DFT results

Compound  Space group  Theory  Density [g/cm³]  Cohesive energy [eV/atom]  observed
trigonal silicon(IV) oxide  P3₁21  r²SCAN+rVV10  2.71  6.56  density 2.65 g/cm³ (β-quartz (low-temperature form, trigonal), 293 K), cohesive energy 1851 kJ/mol, or 6.395 eV per atom (quartz, 0 K)